{"formula": "β-Si3N4(0001) surface with 6.0 NH2 and 6.0 NH groups per nm²", "case": "Ti atom (bonded to 4 O, and to N of the surface) of intact adsorbed Ti(OMe)4, adsorbed at a surface density of 0.67 × 10¹⁴ per cm²", "xc": "r2SCAN on r2SCAN+rVV10 geometries", "remark": "less sure, as electrons probably drifted into a level that the hole pulls down", "Bader charge of Ti (with the core hole, counting its charge) [e]": 2.02, "adsorbate's gain of Bader electrons with the core hole (which overstates the charge transfer)": 0.25}
{"formula": "TiN(111), with a full layer of NH in the places of the next N", "case": "surface Ti atom (bonded to 6 N, and to N of the adsorbate; 0.8 Å below the adsorbate-free surface's top heavy atom) beside adsorbed atomic N, coverage 1.08 per nm²", "xc": "r2SCAN on r2SCAN+rVV10 geometries", "remark": "an idealized termination; a bond of the surface opens", "Bader charge of Ti (ground state) [e]": 1.92, "Bader charge of Ti (with the core hole, counting its charge) [e]": 1.57}
{"formula": "anatase TiO2(001) hydroxylated to 4.7 terminal OH groups/nm²", "case": "surface Ti atom (bonded to 6 O; 1.5 Å below the adsorbate-free surface's top heavy atom) beside reacted SiH2I2 (split into H2ISi (on O) and I (on Ti)), adsorbed at a surface density of 0.78 × 10¹⁴ per cm²", "xc": "r2SCAN on r2SCAN+rVV10 geometries", "remark": "the real surface's full reconstruction is left out; other products may be lower; less sure, as electrons probably drifted into a level that the hole pulls down", "Bader charge of Ti (with the core hole, counting its charge) [e]": 2.09}
{"formula": "interstitial Ti solute atom in hydrogen-containing amorphous silicon nitride (SiN:H, 20% H)", "case": "q = +1 e, averaged over the simulation cells", "xc": "DFT (r2SCAN)", "remark": "the glass is a bond-switching model", "Bader charge of Ti (at the start of migration) [e]": 1.80, "net spin moment (at the start of migration) [μB]": 1, "distance from Ti to its nearest atom (at the start of migration) [Å]": 1.93, "strain energy of the glass (at the start of migration) [eV]": 5.21}